Simulation summary

ScMnO3 (scandium manganese oxide) in P2_1/c, monoclinic, substitutional N impurity at the O site (NO) (site 1 of 3), 1 in 24; HSE06 (remark: not the ground state); lattice constant a: 5.034 Å; lattice constant b: 5.318 Å; lattice constant c: 8.989 Å; mean distance from the doped site to its 3 nearest neighbours: 1.990 Å; change in volume per atom: -1.750 %
BaSrIn intermetallic in F-43m, cubic, (110) surface plane, 5.8 Å film; r²SCAN; surface energy: 0.43 J/m2
Ba2RuO2Se2 in C2/m, monoclinic, substitutional As impurity at the Se site (AsSe), 25% As; HSE06 (remark: doubtful: the cells may differ in a second way, such as a distortion that only some of them made, so their differences needn't come from the stated change); calculated widest gap near the Fermi level: 0.778 eV; calculated gap between filled and empty levels: 0.778 eV
FrNa2Li3P2 (francium sodium lithium phosphide) in R-3m, rhombohedral; BEEF-vdW (remark: doubtful: it includes the strain energy of another functional's geometry); formation energy: -0.40 eV/atom
ordered Mg0.6Zn0.4 in Immm, orthorhombic, (100) surface plane, 6.6 Å film; PBEsol; work function: 3.94 eV
LiAuHg4In2S8 in Pm, monoclinic; AK13; hole mass (harmonic mean over directions): 3.368 m_e
Ni2Si3 (nickel silicide) in P-4c2, tetragonal; r²SCAN; density: 5.336 g/cm³; mean distance to the nearest neighbour: 2.277 Å; lattice constant a: 5.486 Å; lattice constant c: 8.339 Å; mean distance from Ni to its 6 nearest neighbours: 2.379 Å
SrCu3 intermetallic in R-3m, rhombohedral, (11-20) surface plane, 4.2 Å film; vdW-DF-cx; work function: 3.36 eV
ZnFePO5 in P-1, triclinic; HISS; calculated gap between filled and empty levels: 4.481 eV; largest spin moment on one atom: 4.176 μB
CoPtNi2Si5 (cobalt platinum nickel silicide) in P3m1, trigonal; PBEsol; density of states within about 0.4 eV of the Fermi level: 0.384 states/eV per atom
Ba2OsInO6 (barium osmium indium oxide) in Fm-3m, cubic, substitutional La impurity at the Ba site (LaBa), 1 in 8; OFR2 (remark: not the ground state); net spin moment of the cell: 11 μB; largest spin moment on one atom: 1.845 μB
MgVO3 in Cmcm, C substituting for O (4-fold site), 1 in 18; DD-r2SCANH; calculated widest gap near the Fermi level: 3.881 eV; calculated gap between filled and empty levels: 3.881 eV; net spin moment of the cell: 4 μB; largest spin moment on one atom: 0.813 μB
GaAl5N4P2 in P3m1, neutral Al vacancy (site 1 of 5), 36-atom cell, from the pure elements; r2SCAN+D3(BJ)-ATM (remark: doubtful: it includes the strain energy of another functional's geometry); formation energy: 4.78 eV
ordered CsLi2As0.5Sb0.5 in Pmm2, orthorhombic, substitutional Pt impurity at the Li site (PtLi) (next to 1 As, 3 Li and 2 Sb), 1 in 16; HSE06 (remark: doubtful); calculated widest gap near the Fermi level: 0.304 eV; net spin moment of the cell: 1 μB
TaCrB4 (tantalum chromium boride) in P6/mmm, hexagonal, (11-20) surface plane, 4.6 Å film; r²SCAN; work function: 5.17 eV
ordered GeS0.5Te0.5 in P2_1/m, monoclinic, (100) surface plane, 17.3 Å film; PBEsol; ionization energy: 4.41 eV
ordered Mg0.2Cd0.8S0.6Te0.4 in I-4m2, tetragonal, (100) surface plane, 8.6 Å film; r²SCAN; surface energy: 0.37 J/m2
InAlSe3 (indium aluminum selenide), neutral Se-site vacancy (VSe) (next to 3 Al) in a sheet, 45-atom cell; HSE06 (remark: doubtful); electron affinity: 5.70 eV
LaPtPdAl2 intermetallic in P4/nmm, tetragonal, neutral Al on the Pt site (AlPt), 30-atom cell, from the pure elements; r²SCAN; formation energy: 1.95 eV
Ge7Si4C3 in Cm, N substituting for C (site 1 of 3), 1 in 9; r²SCAN; density of states within about 0.4 eV of the Fermi level: 0.087 states/eV per atom
IrSn4 intermetallic in P4/nbm, tetragonal, (100) surface plane, 9.5 Å film; TASK; work function: 4.14 eV
Fe2CoSn3 intermetallic in Cmmm, orthorhombic; HSE06 (remark: doubtful); volume: 19.1 Å³/atom
orthorhombic MgSiN2 in Pna21, Au substituting for Si, 12.5% Au; r²SCAN; net spin moment of the cell: 3 μB; largest spin moment on one atom: 0.644 μB
ordered MgAs0.5P3.5 in P1, triclinic; HSE06; volume: 20.0 Å³/atom
La3In2Ge (lanthanum indium germanide) in P-3m1, trigonal, (10-10) surface plane, 9.3 Å film; vdW-DF3-opt1; calculated band gap: 0.00 eV
CdSbO2Cl in P2_1/m, monoclinic, (110) surface plane, 6.6 Å film; HSE06; electron affinity: 3.39 eV
Tl2TiFCl4 in P4/mmm, tetragonal, neutral F-site vacancy (VF), 32-atom cell, from the pure elements; r²SCAN; formation energy: 6.42 eV
LaY3S6 (lanthanum yttrium sulfide) in P2_1/m, monoclinic, (010) surface plane, 7.9 Å film; PBEsol; surface energy: 0.85 J/m2
lithium cadmium borate in P-1, triclinic, (001) surface plane, 11.0 Å film; r2SCAN+D4; electron affinity: 2.94 eV
Pd4Au3, (001) film, about 10 Å thick ({110} on the underlying cubic axes), with Ni for the outermost Pd; r²SCAN (remark: doubtful); work function: 4.07 eV
MoAlN2 (molybdenum aluminum nitride) in P3m1, trigonal, (11-20) surface plane, 9.0 Å film; rev-vdW-DF2; density of states within about 0.2 eV of the Fermi level: 0.306 states/eV per atom
ScRh3 in Pm-3m, (311) surface, 5.8 Å film; r2SCAN+rVV10; density of states within about 0.2 eV of the Fermi level: 1.071 states/eV per atom